Simulation summary

- 4H-SiC, Al incorporated on the C sublattice (AlC), 4H, h-site C, charge +3, 2 unpaired electrons, Al off-site, interstitial-plus-vacancy-like, no free-carrier scattering, direction-averaged: HSE06 (partly with r²SCAN force constants) + T-matrix and Boltzmann transport (remark: the same calculation in r2SCAN missed its lab check on dopants that give free carriers; the defect's scattering is probably a little low; leaves out scattering by the defect's spin or reorientation; rough, as it's largely extrapolated to long waves; from a small supercell, whose images affect the defect strongly) phononic thermal conductivity at 300 K with 1 × 10²¹ defects per cubic centimetre 66.5 W/mK
- wurtzite ZnO, Ru incorporated on the Zn sublattice (RuZn), direction-averaged, q = +2, n_def = 1e20 cm⁻³, carrier-phonon scattering not included: r²SCAN + T-matrix and Boltzmann transport (remark: this method missed its lab check on dopants that give free carriers; the defect's scattering is probably a little low) k_L (T = 300 K, boundary scattering length 20 nm) 8.67 W/mK, k_L (T = 300 K, boundary scattering length 100 nm) 14.8 W/mK, k_L (T = 300 K, boundary scattering length 1000 nm) 21.4 W/mK
- Ga1 In1 O4 Zn1 (R3m, #160), interstitial Mg (Mgᵢ), ordered approximant, net defect charge +2 e, 1×10²⁶ defects/m³, e-ph scattering omitted: HSE06 (partly with r²SCAN force constants) + T-matrix and Boltzmann transport (remark: the same calculation in r2SCAN missed its lab check on dopants that give free carriers; the defect's scattering is probably a little low; the real, disordered material conducts heat much less well) lattice contribution to the thermal conductivity in the c direction at 300 K 15.0 W/mK
- wurtzite AlN (P6₃mc, #186), Ni incorporated on the Al sublattice (NiAl), q = -1, S = 2/2, n_def = 1×10²⁰ cm⁻³, without phonon–carrier scattering, orientational average: HSE06 (partly with r²SCAN force constants) + T-matrix and Boltzmann transport (remark: the same calculation in r2SCAN missed its lab check on dopants that give free carriers; the defect's scattering is probably a little low; leaves out scattering by the defect's spin or reorientation; from a small supercell, whose images affect the defect strongly; the force constants are rough) k_L (T = 300 K, boundary scattering length 20 nm) 28.4 W/mK, k_L (T = 300 K, boundary scattering length 100 nm) 56.2 W/mK, k_L (T = 300 K, boundary scattering length 1000 nm) 82.7 W/mK
- corundum (Al₂O₃), Sc incorporated on the Al sublattice (ScAl), q = -1, S = 1/2, no electron-phonon scattering, defect density 1e20 cm⁻³, orientational average: PBEsol (partly with r²SCAN force constants) + T-matrix and Boltzmann transport (remark: the same calculation in r2SCAN missed its lab check on dopants that give free carriers; the defect's scattering is probably a little low; leaves out scattering by the defect's spin or reorientation; sensitive to a small gap between the defect's levels) k_L (T = 300 K, boundary scattering length 20 nm) 11.1 W/mK, k_L (T = 300 K, boundary scattering length 100 nm) 17.9 W/mK, k_L (T = 300 K, boundary scattering length 1000 nm) 26.3 W/mK
- bixbyite In₂O₃, interstitial Ni (Niᵢ), 1 × 10^20 defects per cm^3, each with charge +2 and 2 unpaired electrons, no phonon scattering by free carriers: r²SCAN + T-matrix and Boltzmann transport (remark: this method missed its lab check on dopants that give free carriers; the defect's scattering is probably a little low; leaves out scattering by the defect's spin or reorientation) κ_L (300 K, massless defect, IFC perturbation only) 11.7 W/mK
- rutile SnO₂ (P4₂/mnm, #136), interstitial Mg (Mgᵢ), direction-averaged, q = +2, n_def = 1e20 cm⁻³, carrier-phonon scattering not included: HSE06 (partly with r²SCAN force constants) + T-matrix and Boltzmann transport (remark: the same calculation in r2SCAN missed its lab check on dopants that give free carriers; the defect's scattering is probably a little low) κ_L (300 K, massless defect, IFC perturbation only) 32.9 W/mK